Calculated properties

At the r2SCAN meta-GGA level, TcIrMg2O6 [R3] shows an energy of formation of -1.9 eV/atom.

At the r²SCAN+rVV10 level, SnPdMgCa [F-43m] shows an energy of formation of -0.5 eV/atom.

According to r2SCAN meta-GGA, ordered K0.75Li0.25Si [Pnma] has an energy of formation of -0.2 eV/atom.

At the r2SCAN meta-GGA level, pentatitanium trisilicide [I4/mcm] shows an energy of formation of -0.8 eV/atom. In experiments on Ti5Si3 (P63/mcm), the formation enthalpy is -138.4 kcal/mol (298 K).

According to r2SCAN meta-GGA, TlTi2C [P4/nmm] has an energy of formation of -0.4 eV/atom.

According to DFT (PBEsol), scheelite-type zirconium silicate has an energy of formation of -3.2 eV/atom. As measured, ZrSiO4 (phase not stated) has a formation enthalpy of -2033 kJ/mol (298 K).

According to r2SCAN meta-GGA, Mg2Si2C2O3 [P-3m1] has an energy of formation of -1.9 eV/atom.

According to r²SCAN+rVV10, Bi2AlCs2 [Pnma] has an energy of formation of -0.5 eV/atom.

At the r²SCAN+rVV10 level, ordered Sc0.5Al0.5N [R-3m] shows an energy of formation of -1.8 eV/atom.

At the B3LYP level, Al3Li5B2Te10 [P1] shows an energy of formation of -0.7 eV/atom.

At the r²SCANh level, PbBiZrNbO7 [P41] shows an energy of formation of -2.5 eV/atom.

At the r²SCAN+rVV10 level, In3As2P [Imm2] shows an energy of formation of -0.4 eV/atom.

According to r2SCAN meta-GGA, YTiRuO6 [P1] has an energy of formation of -2.6 eV/atom.

According to r²SCAN+rVV10, Tl2Se [R-3m] has an energy of formation of -0.4 eV/atom. In experiments on Tl2Se (tetragonal, P4/n), the formation enthalpy is -93.3 kJ/mol, or -0.322 eV/atom (298 K).

At the HSE06 hybrid DFT level, ordered Hg0.5Zn0.5Te [I-42d] shows an energy of formation of -0.4 eV/atom.

At the r2SCAN meta-GGA level, PtSnO4 [P2/m] shows an energy of formation of -1.2 eV/atom.